When TiNiSi [R3m] is calculated with r2SCAN meta-GGA, the net magnetization is 0.0 μB per atom. We ran r2SCAN meta-GGA on NaPt2PbSb [P4/nmm] and found that its net magnetization is 0.0 μB per atom. We ran r²SCAN+rVV10 on IrSiS3 [R-3] and found that its net magnetization is 0.0 μB per atom. When CaCuSi [P63/mmc] is calculated with DFT (PBE), the net magnetization is 0.0 μB per atom.